Simulation summary

Task: estimate the r²SCAN result for NiRhSn₄ (No. 97).
Answer: root mean square Fermi velocity 7.02 10⁵ m/s

Q: What does r²SCAN give for Ag₃GeS₄ (No. 121)?
A: The root mean square Fermi velocity is 1.99 10⁵ m/s, the unscreened plasma frequency along a is 2.25 eV, the ωp (E ∥ b) is 2.25 eV and the Drude plasma frequency for E ∥ c is 2.05 eV.

Q: What does r²SCAN give for LuCuGe (No. 187)?
A: The root mean square Fermi velocity is 7.22 10⁵ m/s, the unscreened plasma frequency along a is 4.04 eV, the ωp (E ∥ b) is 4.04 eV and the Drude plasma frequency for E ∥ c is 7.57 eV.

Q: What does r²SCAN give for Ta₂Au (No. 69)?
A: The root mean square Fermi velocity is 6.41 10⁵ m/s, the unscreened plasma frequency along a is 6.25 eV, the ωp (E ∥ b) is 6.40 eV and the Drude plasma frequency for E ∥ c is 4.63 eV.

Q: What does r²SCAN give for Ti₂Si (No. 140)?
A: The root mean square Fermi velocity is 3.63 10⁵ m/s, the unscreened plasma frequency along a is 2.58 eV, the ωp (E ∥ b) is 2.58 eV and the Drude plasma frequency for E ∥ c is 3.90 eV.

Task: estimate the r²SCAN result for CaCu₄Al₈ (No. 139).
Answer: root mean square Fermi velocity 7.48 10⁵ m/s, unscreened plasma frequency along a 4.54 eV, ωp (E ∥ b) 4.54 eV and Drude plasma frequency for E ∥ c 4.42 eV

Task: estimate the r²SCAN result for MnGe (No. 198).
Answer: root mean square Fermi velocity 2.39 10⁵ m/s, unscreened plasma frequency along a 2.05 eV, ωp (E ∥ b) 2.05 eV and Drude plasma frequency for E ∥ c 2.05 eV

Task: estimate the r²SCAN result for ZrGeSi (No. 187).
Answer: root mean square Fermi velocity 7.99 10⁵ m/s, unscreened plasma frequency along a 6.99 eV, ωp (E ∥ b) 6.99 eV and Drude plasma frequency for E ∥ c 6.82 eV

Task: estimate the r²SCAN result for ordered ScIn₀.₅Al₀.₅ (No. 225).
Answer: root mean square Fermi velocity 4.30 10⁵ m/s

Task: estimate the r²SCAN result for 1T-TiSe2 (P-3m1).
Answer: root mean square Fermi velocity 3.83 10⁵ m/s, unscreened plasma frequency along a 2.33 eV, ωp (E ∥ b) 2.33 eV, Drude plasma frequency for E ∥ c 1.13 eV and r2SCAN mean in-plane plasma frequency ωp,∥ 2.33 eV

Q: What does r²SCAN give for YSiB (No. 187)?
A: The root mean square Fermi velocity is 7.08 10⁵ m/s, the unscreened plasma frequency along a is 3.70 eV, the ωp (E ∥ b) is 3.70 eV and the Drude plasma frequency for E ∥ c is 3.59 eV.

Task: estimate the r²SCAN result for L12 ScPt3 (Pm-3m).
Answer: root mean square Fermi velocity 4.44 10⁵ m/s, unscreened plasma frequency along a 4.93 eV, ωp (E ∥ b) 4.93 eV and Drude plasma frequency for E ∥ c 4.93 eV

Task: estimate the r²SCAN result for Sc₂S (No. 166).
Answer: root mean square Fermi velocity 3.13 10⁵ m/s, unscreened plasma frequency along a 2.94 eV, ωp (E ∥ b) 2.94 eV and Drude plasma frequency for E ∥ c 2.85 eV

Task: estimate the r²SCAN result for MoPt (No. 51).
Answer: root mean square Fermi velocity 4.77 10⁵ m/s, unscreened plasma frequency along a 5.31 eV, ωp (E ∥ b) 6.31 eV and Drude plasma frequency for E ∥ c 3.56 eV

Task: estimate the r²SCAN result for Sc₂Co₃Al (No. 166).
Answer: root mean square Fermi velocity 2.66 10⁵ m/s

Q: What does r²SCAN give for NbMo₇ (No. 225)?
A: The root mean square Fermi velocity is 4.72 10⁵ m/s, the unscreened plasma frequency along a is 6.87 eV, the ωp (E ∥ b) is 6.87 eV and the Drude plasma frequency for E ∥ c is 6.87 eV.

Q: What does r²SCAN give for CaZnGa4 (Cmcm)?
A: The root mean square Fermi velocity is 8.30 10⁵ m/s, the unscreened plasma frequency along a is 5.96 eV, the ωp (E ∥ b) is 4.71 eV and the Drude plasma frequency for E ∥ c is 5.11 eV.

Q: What does r²SCAN give for Pd₄Au₃Al (No. 139)?
A: The root mean square Fermi velocity is 8.00 10⁵ m/s, the unscreened plasma frequency along a is 4.36 eV, the ωp (E ∥ b) is 4.36 eV and the Drude plasma frequency for E ∥ c is 4.52 eV.

Task: estimate the r²SCAN result for BiSb₄Te₇ (No. 164).
Answer: root mean square Fermi velocity 5.30 10⁵ m/s, unscreened plasma frequency along a 3.56 eV, ωp (E ∥ b) 3.56 eV, Drude plasma frequency for E ∥ c 2.38 eV and r2SCAN mean in-plane plasma frequency ωp,∥ 3.56 eV

Q: What does r²SCAN give for Zr₅Ge₄ (No. 92)?
A: The root mean square Fermi velocity is 2.25 10⁵ m/s, the unscreened plasma frequency along a is 2.21 eV, the ωp (E ∥ b) is 2.21 eV and the Drude plasma frequency for E ∥ c is 1.51 eV.

Q: What does r²SCAN give for SrPtCd (Pnma)?
A: The root mean square Fermi velocity is 6.55 10⁵ m/s, the unscreened plasma frequency along a is 3.77 eV, the ωp (E ∥ b) is 4.29 eV and the Drude plasma frequency for E ∥ c is 3.87 eV.

Q: What does r²SCAN give for Y4RuIn3 (P4/mmm)?
A: The root mean square Fermi velocity is 5.29 10⁵ m/s, the unscreened plasma frequency along a is 3.48 eV, the ωp (E ∥ b) is 3.48 eV and the Drude plasma frequency for E ∥ c is 3.61 eV.

Task: estimate the r²SCAN result for Ti₅CuGa₃ (No. 193).
Answer: root mean square Fermi velocity 2.03 10⁵ m/s, unscreened plasma frequency along a 1.51 eV, ωp (E ∥ b) 1.51 eV and Drude plasma frequency for E ∥ c 3.14 eV

Q: What does r²SCAN give for WGe₂ (No. 62)?
A: The root mean square Fermi velocity is 3.77 10⁵ m/s, the unscreened plasma frequency along a is 1.47 eV, the ωp (E ∥ b) is 1.81 eV and the Drude plasma frequency for E ∥ c is 1.59 eV.